Simulation summary

- Na2NiCrF7 (Imma): r²SCAN longest distance from Cr to its first shell of neighbours 1.931 Å
- orthorhombic CrMoAs<sub>2</sub> (Pmc2<sub>1</sub>), at 12 GPa: r²SCAN longest distance from Cr to its first shell of neighbours 2.482 Å, change in volume -5.841 %
- monoclinic Mo<sub>2</sub>Cr<sub>3</sub>C<sub>2</sub> (C2/m), +2.4% uniaxial strain along [100]: r²SCAN longest distance from Cr to its first shell of neighbours 2.088 Å, mean transverse strain -0.785 %
- orthorhombic Ta<sub>11</sub>Cr (Cmmm): r²SCAN longest distance from Cr to its first shell of neighbours 2.796 Å
- monoclinic CrPTe<sub>3</sub> (C2/m), -2% biaxial strain in the (001) plane: rev-vdW-DF2 longest distance from Cr to its first shell of neighbours 2.700 Å, strain normal to the (001) plane 1.796 %
- ZrCrSb (Pnma), +0.8% uniaxial strain along [010]: r²SCAN longest distance from Cr to its first shell of neighbours 3.314 Å, mean transverse strain -0.284 %
- orthorhombic CrRuP (Pnma), +0.8% biaxial strain in the (001) plane: r²SCAN longest distance from Cr to its first shell of neighbours 3.290 Å, strain normal to the (001) plane -0.484 %
- orthorhombic MoCr<sub>2</sub>Ge (Ama2), at 3 GPa: r²SCAN longest distance from Cr to its first shell of neighbours 2.908 Å, change in volume -1.161 %
- orthorhombic IrCr<sub>2</sub>SbO<sub>8</sub> (Cmmm), +0.75% uniaxial strain along [001]: r²SCAN (remark: doubtful) longest distance from Cr to its first shell of neighbours 1.985 Å, mean transverse strain -0.229 %